Simulation summary

harmonic transition-state theory on rev-vdW-DF2 predicts that the reaction Ti(C2H5)Br3* → TiBr3* + C2H5* on Al-terminated Al3Ti(110) (remark: this method missed its lab check on barriers; the program warned about an electronic state) has a log10 of the reverse reaction rate per site in s⁻¹ at unit coverages and 300 °C of 9.6.

harmonic transition-state theory on r²SCAN+rVV10//rev-vdW-DF2 gives the reaction Cu(C2H4)* → Cu* + C2H4* on Al-terminated θ-CuAl2(001) (remark: the same calculation in rev-vdW-DF2 missed its lab check on barriers; the surface itself rearranges) a log10 of the reverse reaction rate per site in s⁻¹ at unit coverages and 300 °C of 8.5.

harmonic transition-state theory on rev-vdW-DF2 gives the reaction H2* → 2 H* on Rh(111) precovered with 2.5 (Cp) per nm² (1.57 nm² cell) (remark: this method missed its lab check on clean surfaces' barriers) a log10 of the reverse reaction rate per site in s⁻¹ at unit coverages and 300 °C of 7.6 and a base-10 logarithm of the reaction probability per incident gas molecule at 300 °C, if not blocked by the layer of -0.2.

harmonic transition-state theory on RPBE//rev-vdW-DF2 predicts that the reaction of adsorbed SiH4 with adsorbed Br to form adsorbed SiH3 and adsorbed HBr on the Si-terminated (111) surface of TiSi2 in the C54 structure has a log10 of the reverse reaction rate per site in s⁻¹ at unit coverages and 300 °C of 9.1.

harmonic transition-state theory on RPBE//rev-vdW-DF2 predicts that the reaction Mo(N(CH3)2)4* → Mo(N(CH3)2)3* + N(CH3)2* on Si-terminated tetragonal MoSi2(112) precovered with 15.7 Si per nm² (slab cell with a surface area of 1.65 nm²) (remark: the surface itself rearranges; an adsorbed state may be short-lived; the layer rearranges into a lower form than its reference; the barrier may be too high, as the path starts above the reactants' lowest state; the search may have missed a lower arrangement of the layer; the layer is metastable) has a log10 of the reverse reaction rate per site in s⁻¹ at unit coverages and 300 °C of -9.2.

harmonic transition-state theory on r²SCAN+rVV10//rev-vdW-DF2 gives the cyclo[C(C)CCHCHCH](a) → CHCHCHC(C)C(a) step on a NiSi(111) slab with mixed Ni–Si termination (remark: the same calculation in rev-vdW-DF2 missed its lab check on barriers) a log₁₀ of the backward rate constant kb (s⁻¹) at 300 °C of 6.4.

harmonic transition-state theory on RPBE//rev-vdW-DF2 gives the reaction Mo((CH3)3CN)(N(CH3)2)* → Mo(N(CH3)2)* + (CH3)3CN* on Si-terminated Mo5Si3(110) (remark: no saddle was found on the path) a log10 of the reverse reaction rate per site in s⁻¹ at unit coverages and 300 °C of 5.1.

harmonic transition-state theory on rev-vdW-DF2 gives the elementary step SiH3SiH2* → SiH3* + SiH2* on CoSi2(110) with mixed Co/Si termination (remark: this method missed its lab check on barriers; the barrier may be far too high, as the path may not begin at the reactant's lowest pose; an earlier saddle may be higher) a log10 of the reverse reaction rate per site in s⁻¹ at unit coverages and 300 °C of 7.7.

harmonic transition-state theory on r²SCAN+rVV10//rev-vdW-DF2 predicts that the reaction O2* → 2 O* on Ru(0001) precovered with 1.3 dmbd per nm² (1.59 nm² cell, dmbd: 2,3-dimethylbutadiene) (remark: the same calculation in rev-vdW-DF2 missed its lab check on clean surfaces' barriers) has a log10 of the reverse reaction rate per site in s⁻¹ at unit coverages and 300 °C of -23.6.

harmonic transition-state theory on RPBE//rev-vdW-DF2 gives the surface dissociation step CH3Cl* + * → CH3* + Cl* on Al/Ni-terminated NiAl(110) a log10 of the reverse reaction rate per site in s⁻¹ at unit coverages and 300 °C of 3.5 and a reactive sticking coefficient at 300 °C (log10) of -9.9.

harmonic transition-state theory on rev-vdW-DF2 gives H2_ads → 2 H_ads on Mo(110) ((CH3)3CN precoverage = 2.9 nm⁻²) (slab cell with a surface area of 1.75 nm²) (remark: this method missed its lab check on clean surfaces' barriers) a log10 of the reverse reaction rate per site in s⁻¹ at unit coverages and 300 °C of 3.4 and a base-10 logarithm of the reaction probability per incident gas molecule at 300 °C, if not blocked by the layer of 0.0.

harmonic transition-state theory on RPBE//rev-vdW-DF2 gives the reaction Ru(C2H5)Cl3* → RuCl3* + C2H5* on Al-terminated RuAl(100) (remark: a bond is so stretched that an adsorbate may be little more than its pieces) a log10 of the reverse reaction rate per site in s⁻¹ at unit coverages and 300 °C of 1.7.

harmonic transition-state theory on rev-vdW-DF2 gives Ta(C2H5)I4(ads) → Ta(C2H4)I4(ads) + H(ads) on Al-terminated Al3Ta(110) (remark: this method missed its lab check on barriers; a lower minimum than the products' lies just after the saddle) a log10 of the reverse reaction rate per site in s⁻¹ at unit coverages and 300 °C of 5.2.

harmonic transition-state theory on optB88-vdW//rev-vdW-DF2 predicts that the reaction SiCl3CH3* → SiCl2CH3* + Cl* on Co/Si-terminated CoSi(100) (remark: the same calculation in rev-vdW-DF2 missed its lab check on barriers; DFT didn't follow the whole path) has a log10 of the reverse reaction rate per site in s⁻¹ at unit coverages and 300 °C of 1.5 and a reactive sticking coefficient at 300 °C (log10) of -0.9.

harmonic transition-state theory on RPBE//rev-vdW-DF2 gives the reaction C2H6* → 2 CH3* on Si-terminated NiSi2(111) a log10 of the reverse reaction rate per site in s⁻¹ at unit coverages and 300 °C of -11.9 and a reactive sticking coefficient at 300 °C (log10) of -21.2.

harmonic transition-state theory on optB88-vdW//rev-vdW-DF2 gives the reaction C2H2* → 2 CH* on Ir(111) precovered with 23.3 B per nm² (1.03 nm² cell) (remark: the same calculation in rev-vdW-DF2 missed its lab check on clean surfaces' barriers; the surface itself rearranges; the layer rearranges into a lower form than its reference; the saddle has no imaginary mode on a rigid slab; the layer rearranges into a higher form than its reference, and a lower one may exist; the search may have missed a lower arrangement of the layer) a log10 of the reverse reaction rate per site in s⁻¹ at unit coverages and 300 °C of -10.3.